Calculated properties

| formula | symmetry | functional | result |
|---|---|---|---|
| PaRbCl14 | P1 | r2SCAN+rVV10 | centroid of the occupied Cl 3p PDOS (E_VBM = 0) -1.85 eV |
| RhTl2RbBr6 | P2_1/c | r2SCAN+rVV10 | centroid of the occupied Rh 4d PDOS (E_VBM = 0) -2.09 eV; Br 4p orbital occupancy per atom 5.3; centroid of the occupied Br 4p PDOS (E_VBM = 0) -2.20 eV |